## Ga₄Al₄AsSb₇ [P1], neutral Al monovacancy (site 3 of 4), supercell size: 32 atoms, reference: pure elements
r2SCAN meta-GGA results
remark: doubtful
defect formation energy: 2.77 eV